Calculations on PtCa2O4 (Cmmm, #65) with PBEsol yield a lowest Γ-point phonon frequency excluding acoustic modes (imaginary reported as negative) of 117.1 cm⁻¹.

Calculations on Ru3Ni2Si5 (R-3m) with PET-OMat-S (machine-learned potential) yield a volume of 12.3 Å³ per atom.

With HSE06+D3(BJ), we obtain for Pt5Se6Te4 (P-3m1) (+0.75% uniaxial strain along [1-100]) a N(E) within ~0.4 eV of E_F of 0.271 states/eV per atom.

With rVV10, we obtain for CSe2 (carbon diselenide) (Pbcn, #60) (P = 6 GPa) a volume of 21.4 Å³ per atom.